PBE gives the (110) surface of diamond cubic Si in Fd-3m (5.8 Å film, hydrogen-capped) an ionization potential of 4.9 eV.